{"formula": "monoclinic Nb2Ni2Zn3", "sg": "C2/m, monoclinic", "case": "uniaxial strain ε = -2% along [010]", "xc": "r²SCAN", "longest center-to-vertex distance in the Ni coordination polyhedron [Å]": 2.880, "average Poisson strain [%]": 0.855}
{"formula": "monoclinic C24H20O4", "sg": "P21/c, monoclinic", "case": "P = 4 GPa", "xc": "HSE06+D3(BJ)", "calculated direct gap E_g,dir [eV]": 0.685}
{"formula": "tetragonal YRh2AlGe", "sg": "P4/nmm, tetragonal", "xc": "GGA-PBEsol", "density of electronic states g(E) within roughly 0.2 eV on either side of the Fermi level [states/eV per atom]": 0.558}
{"formula": "cubic HfSiO4", "sg": "F-43m, cubic", "xc": "QSGW", "calculated direct gap E_g,dir [eV]": 8.842}
{"formula": "rhombohedral Ga4Al3NP6", "sg": "R3m, rhombohedral", "xc": "GFN1-xTB (tight binding)", "atomic volume [Å³/atom]": 20.7}
{"formula": "SnPd2Te3Se3", "sg": "P3m1", "xc": "r²SCAN", "mass density [g/cm3]": 6.984, "nearest-neighbor distance averaged over all atoms [Å]": 2.688, "unit-cell parameter a [Å]": 3.961, "c-axis lattice parameter [Å]": 16.65, "mean bond length between the Sn site and its 6 nearest neighbours [Å]": 2.844}
{"formula": "trigonal Mg4Ta2O9", "sg": "P-3c1, trigonal", "case": "P-3c1 ordered phase, 17% dissimilar pairs", "xc": "MACE-MPA-0 (machine-learned potential)", "enthalpy of formation [eV/atom]": -2.81}
{"formula": "cubic TiPdCuIn", "sg": "F-43m, cubic", "xc": "LDA (VWN)", "density of electronic states g(E) within roughly 0.2 eV on either side of the Fermi level [states/eV per atom]": 0.521, "average Fermi velocity [10⁵ m/s]": 3.291}
{"formula": "rhombohedral LaMgPO", "sg": "R-3m, rhombohedral", "xc": "MACE-MPA-0 (machine-learned potential)", "atomic volume [Å³/atom]": 19.6}
{"formula": "rhombohedral V9Nb4", "sg": "R-3m, rhombohedral", "xc": "HSE", "remark": "doubtful: it includes the strain energy of another functional's geometry", "enthalpy of formation [eV/atom]": -0.02}
{"formula": "Co2C", "sg": "Pbcn", "case": "on the lattice of Co2N", "xc": "r²SCAN", "nearest-neighbor distance averaged over all atoms [Å]": 1.871, "mean bond length between the C site and its 6 nearest neighbours [Å]": 1.885}
{"formula": "monoclinic W4CoAl3", "sg": "Cm, monoclinic", "xc": "HISS", "calculated bandgap energy [eV]": 0.00}
{"formula": "monoclinic HgN6", "sg": "P21/c, monoclinic", "case": "-1.5% equibiaxial strain in (100)", "xc": "rev-vdW-DF2", "unit-cell parameter a [Å]": 3.873, "cell length b [Å]": 16.25, "c-axis lattice parameter [Å]": 7.825, "mass density [g/cm3]": 4.083, "nearest-neighbor distance averaged over all atoms [Å]": 1.307, "shortest bond length from N to its first coordination sphere [Å]": 1.153}
{"formula": "WAu3", "sg": "Pmmn", "case": "+0.75% uniaxial strain along [010]", "xc": "HSE", "calculated bandgap energy [eV]": 0.00}
{"formula": "AgCd2InS4", "sg": "Cm", "xc": "GGA-PBEsol", "atomic volume [Å³/atom]": 24.2}
{"formula": "monoclinic Na4HClBr2", "sg": "P2/m, monoclinic", "xc": "GGA-PBEsol", "transverse wave speed c_T in a polycrystalline solid [km s⁻¹]": 2.179, "Debye temperature Θ_D from the average sound velocity [K]": 255.3}